Calculated properties

ordered Sn0.125Si0.875C (space group Cm) by SevenNet-l3i5+D3(BJ) (machine-learned potential) → incompressibility 207 GPa